Calculated properties

At the SevenNet-0 (machine-learned potential) level, orthorhombic FeCu2Pt2Pd4 (Imm2, No. 44) shows a bulk modulus of 144 GPa.
At the PBEsol+D3(BJ) level, monoclinic CaBi2O4 (0 0 1) (C2/m, No. 12) (18.3 Å thick) shows an electron affinity of 3.6 eV.
According to DFT (PBEsol), a neutral missing gallium atom (VGa) in orthorhombic PbGaBO4 (Pnma, No. 62) (28-atom cell, μi = μi(pure element)) has a defect formation energy of 9.4 eV.
According to r2SCAN meta-GGA, ScRh4 (C2/m) has a lattice constant a of 8.652 Å, a lattice constant b of 3.921 Å and a lattice constant c of 6.120 Å.
According to DFT (PBEsol), monoclinic In2Ga2STe5 (Cm, No. 8) has an energy of formation of -0.3 eV per atom.
According to r2SCAN+D3(BJ), monoclinic ZrSe2I2 (C2/m, No. 12) has an energy of formation of -1.2 eV per atom.
At the HISS level, the (110) surface of TiCoNiZn (F-43m) (10.2 Å film) shows a calculated band gap of 0.0 eV.
According to PET-OMat-S (machine-learned potential), monoclinic Ti4TlIn3Sn4 (Cm, No. 8) has an energy of formation of -0.1 eV per atom.
According to revTPSS, SrV2O6 (C2/m) has a calculated smallest direct gap of 2.746 eV.
According to DFT-LDA, ZrIrCuAl (F-43m) has a density of states within about 0.2 eV of the Fermi level of 0.705 states/eV per atom and a mean Fermi velocity of 3.491 10⁵ m/s.
According to DFT-LDA, monoclinic Rb2Te5 (0 0 1) (C2/m, No. 12) (10.2 Å thick) has an electron affinity of 3.0 eV.
At the PET-MAD-S 1.6 (machine-learned potential) level, Cu2ScAlSe4 (Fmm2) shows a volume of 23 Å³ per atom.
At the HSE06 hybrid DFT level, orthorhombic Ca2Pt2Cd (0 1 0) (Immm, No. 71) (5.8 Å thick) shows a work function of 3.4 eV.
According to DFT-LDA, orthorhombic Ca5Ir2Bi (Fmmm, No. 69) has a density of states within about 0.4 eV of the Fermi level of 0.431 states/eV per atom.
At the MACE-MPA-0 (machine-learned potential) level, tetragonal W4Co8NiPt3 (I4/mmm, No. 139) shows an energy of formation of -0.1 eV per atom.
According to r2SCAN meta-GGA, tetragonal Sc3Pd2Ag (P4/mmm, No. 123) has a lattice constant a of 3.325 Å, a lattice constant c of 10.10 Å, a density of 6.776 g/cm³, a mean distance to the nearest neighbour of 2.876 Å and a mean distance from Ag to its 8 nearest neighbours of 2.954 Å.
According to DFT (PBEsol), tetragonal MgPd5Zn2 (1 0 0) (I4/mmm, No. 139) (6.1 Å thick) has a work function of 4.7 eV.
At the DFT (PBEsol) level, orthorhombic BaCa2Sn (Cmcm, No. 63) shows a volume of 38 Å³ per atom.
According to DFT-LDA, a substitutional chromium impurity at the tantalum site (CrTa) in C15 TaCo2 (Fd-3m, No. 227) (1-in-8 replacement) has a density of states within about 0.4 eV of the Fermi level of 1.545 states/eV per atom, a spin polarisation near the Fermi level of -4.94 %, a net spin moment of the cell of 5.564 μB and a largest spin moment on one atom of 2.076 μB.
According to LAK, hexagonal Ga5BN6 (P-62m, No. 189) (remark: doubtful: it includes the strain energy of another functional's geometry) has an energy of mixing from BN and GaN in the P-6m2 structure of 133.8 meV/atom.
According to DFT (PBEsol), orthorhombic TbCoO3 (Pnma, No. 62) has a net moment of 1.4 μB per atom.
According to HSE06+D3(BJ), trigonal Nb3W9S16Cl2Te6 (P3, No. 143) (near configuration) has a density of states within about 0.4 eV of the Fermi level of 0.222 states/eV per atom.
According to MS1, a neutral tellurium-on-indium antisite (TeIn) (site 2 of 7) in trigonal In7GaTe3Se5 (P3m1, No. 156) (48-atom cell, μi = μi(pure element)) (remark: doubtful: it includes the strain energy of another functional's geometry) has a defect formation energy of 2.0 eV.
According to HSE06 hybrid DFT, a neutral interstitial hydrogen atom (H(i)) in monoclinic SnSi6 (C2/m, No. 12) (Si-rich limit, 42-atom supercell) (remark: doubtful: it includes the strain energy of another functional's geometry) has a defect formation energy of 1.8 eV.
At the r2SCAN0 level, orthorhombic Cs2AgCuO4 (Amm2, No. 38) shows a calculated widest gap near the Fermi level of 3.792 eV and a calculated gap between filled and empty levels of 3.792 eV.
According to DFT-LDA, cubic AgS2 (0 0 1) (Pa-3, No. 205) (6.1 Å thick) has a density of states within about 0.2 eV of the Fermi level of 0.786 states/eV per atom.
At the HSE06 hybrid DFT level, monoclinic LuYO4 (0 1 0) (Cm, No. 8) (7.3 Å thick) shows a calculated band gap of 3.9 eV.
At the SevenNet-0 (machine-learned potential) level, orthorhombic Zn3S2Te (Imm2, No. 44) shows a volume of 23 Å³ per atom.
At the CAM-B3LYP level, a substitutional cobalt impurity at the tantalum site (CoTa) in M-type LuTaO4 (C2/c, No. 15) (1-in-4 replacement) shows a calculated widest gap near the Fermi level of 5.098 eV, a calculated gap between filled and empty levels of 5.098 eV, a net spin moment of the cell of 2 μB and a largest spin moment on one atom of 0.660 μB.
At the rev-vdW-DF2 level, a 2D sheet of monoclinic FeTaTe3 (P21/m, No. 11) (2L) (remark: doubtful) shows a spin polarisation near the Fermi level of 11.52 %.
According to r2SCAN meta-GGA, LaYNi2O5 (Pm) has a shear modulus (Hill average) of 61.85 GPa, a Young's modulus (Hill average) of 163.5 GPa, an energy of mixing from La2Ni2O5 and Y2Ni2O5 in the P42/m structure of 12.67 meV/atom, a Poisson's ratio (Hill average) of 0.322, a longitudinal speed of sound in a polycrystal of 6.069 km/s and a transverse speed of sound in a polycrystal of 3.112 km/s.
According to DFT (PBEsol), Mg3Sc4Al (P4/mmm) has a bulk modulus of 58 GPa.